First-principles data

## Mo-decorated Σ11 (113)[1-10] STGB of FCC Cu, 1.18 solute atoms per nm²
RPBE results
remark: the same calculation in r2SCAN missed its lab check
minimum segregation energy over all sites, relative to the most stable bulk Cu site (negative if bound): -0.12 eV